* Ca2As3PN8 (P1): BEEF-vdW CaP2N4–CaAs2N4 mixing energy (Cc endmembers as reference) 13.85 meV/atom